Computed values

Crystal; Space group; Case; Method; Minimum optical phonon frequency ω_min at the Γ point (imaginary modes negative) [cm^-1]
HfS2; -; two-dimensional (2D) nanosheet, +1.5% biaxial strain in its plane; PET-OMat-S (machine-learned potential); 118.2
GeZrN2; R-3m; -; optB88-vdW; -148.3